Simulation summary

1. ordered CuCNSe$_{0.75}$S$_{0.25}$ in R3m, no. 160: PET-OMat-S (machine-learned potential) stiffness matrix element C44 10.39 GPa, maximum zone-centre vibrational frequency of the computational cell 2178 cm⁻¹, mixing energy relative to CuCNS and CuCNSe in the R3m structure 1.469 meV per atom, ν$_H$ 0.329, polycrystalline P-wave velocity 4.418 km/s, polycrystalline transverse sound velocity 2.230 km/s